Simulation summary

Q: What does r²SCAN give for the (100) face of AlGa2N3 (Imm2) (4.7 Å thick layer)?
A: The average nearest-neighbour interatomic distance is 1.840 Å, the film thickness (nucleus to nucleus) is 3.217 Å and the shortest interatomic distance d_min is 1.788 Å.

Q: What does r2SCAN+rVV10 give for a nitrogen atom occupying a carbon lattice site (NC) (next to 6 Ta) in Ta2TiC3 (C2/m) (biaxially strained by -0.75% in the (11-20) plane ({110} in cubic notation), substituted fraction 1/12) (remark: doubtful: it includes the strain energy of another functional's geometry)?
A: The ΔE_sub is -0.97 eV.

Q: What does SevenNet-l3i5 (machine-learned potential) give for TiCoSi (Pnma)?
A: The formation energy per atom is -0.88 eV per atom.

Q: What does GGA-PBE give for a (11-20) slab of GaAlN2 (thickness ~8 Å, Sc replacing the outermost Ga atoms)?
A: The CBM depth below vacuum is 2.05 eV.

Task: estimate the GGA-PBEsol result for the (11-20) face of TiTaC2 (R-3m) (7.7 Å thick layer).
Answer: density of states N(E) averaged over approximately EF ± 0.2 eV 0.346 states/eV per atom

Q: What does MS2 give for a neutral vacant aluminum site (VAl) in GaAl4P5 (I-4) (relative to the pure elements, supercell of 30 atoms) (remark: doubtful: it includes the strain energy of another functional's geometry)?
A: The E_f is 5.46 eV.

Q: What does vdW-DF2 give for SnC3Si12 (P3m1)?
A: The density of states N(E) averaged over approximately EF ± 0.4 eV is 0.121 states/eV per atom.

Task: estimate the GGA-PBE result for a neutral vacant fluorine site (VF) in fluorite cadmium fluoride (24 atoms per supercell).
Answer: mean outward relaxation of the nearest neighbours around the defect 0.069 Å and largest displacement magnitude among host-lattice atoms 0.182 Å

Task: estimate the PBE+D3(BJ) result for W2MoS3Se3 (Cm) (remark: doubtful).
Answer: average electron effective mass 0.56 m₀

Task: estimate the DFT-LDA result for the (001) face of WMo2 (I4/mmm) (14.1 Å thick layer).
Answer: work function 4.20 eV

Task: estimate the PET-OMat-S+D3(BJ) (machine-learned potential) result for the (010) surface of GaAl2As3 (Imm2) (6.0 Å film).
Answer: surface energy σ 1.00 J/m²

In experiments on W (Im-3m), the shear modulus is 151.4 GPa (single crystal), the Young's modulus is 400 GPa (bulk), the C11 is 501 GPa (cubic, single crystal, 293 K), the C12 is 198 GPa (cubic, single crystal, 293 K) and the C44 is 160.83 GPa (cubic, single crystal, 297 K).
Task: estimate the GGA-PBE result for bcc tungsten.
Answer: density of states N(E) averaged over approximately EF ± 0.4 eV 0.484 states/eV per atom, GH 147.5 GPa, Young's modulus (Voigt–Reuss–Hill average) 380.9 GPa, C11 512.0 GPa, C12 199.3 GPa and C44 142.0 GPa

Q: What does DFT-LDA give for P substituting for Se in TeSe (P3221) (under +1.6% of biaxial strain in the (0001) plane, 1 in 12)?
A: The ΔE_sub is 0.60 eV.

Q: What does GFN1-xTB (tight binding) give for a neutral Ge-on-Si antisite in Ge2SiC (P-4m2) (32-atom cell)?
A: The density of states N(E) averaged over approximately EF ± 0.4 eV is 0.139 states/eV per atom.

Task: estimate the GGA-PBEsol result for HfVSe4 (C2/m).
Answer: net magnetization 0.18 Bohr magnetons per atom

Task: estimate the GGA-PBEsol result for AuGa2 (Fm-3m) (remark: doubtful).
Answer: density of states N(E) averaged over approximately EF ± 0.4 eV 0.284 states/eV per atom

Q: What does HSEsol give for a sheet of BiSbSeTe2 (R3m) (3 layers)?
A: The calculated VBM–CBM gap is 0.51 eV.

Q: What does AM05 give for the (100) surface of CuZnAl4 (I422) (12.4 Å film)?
A: The density of states N(E) averaged over approximately EF ± 0.2 eV is 0.400 states/eV per atom.

Q: What does GGA-PBE give for the (110) face of CsCl-type iron rhodium (10.6 Å thick layer)?
A: The work function is 4.77 eV.

Q: What does r²SCAN give for a hafnium atom occupying a zirconium lattice site (HfZr) in zirconium monosulfide (Pmmn) (biaxial ε∥ = +1% on (100), 25% Hf)?
A: The density of states N(E) averaged over approximately EF ± 0.4 eV is 0.548 states/eV per atom.

Q: What does GGA-PBEsol give for P substituting for As in Ag3AsS3 (R3c) (1 in 4)?
A: The unit-cell parameter a is 10.59 Å, the cell parameter along the c axis is 8.799 Å, the ⟨d⟩ from the doped site to its 3 NNs is 2.157 Å and the lattice volume change on a per-atom basis is -0.453 %.

Q: What does PBEsol+D3(BJ) give for a fluorine atom occupying an oxygen lattice site (FO) in SiGeN2O (P21) (25% F doping)?
A: The total spin moment ms of the cell is 1 μ_B and the maximum local spin moment is 0.217 μ_B.

Task: estimate the HSE06@PBE result for the (11-20) face of GaInO3 (R3c) (5.3 Å thick layer).
Answer: CBM depth below vacuum 5.21 eV

Task: estimate the GGA-PBE result for a neutral germanium self-interstitial (Ge_i) in zincblende SiGe (54 atoms per supercell) (remark: doubtful).
Answer: total spin moment ms of the cell 0.157 μ_B and maximum local spin moment 0.015 μ_B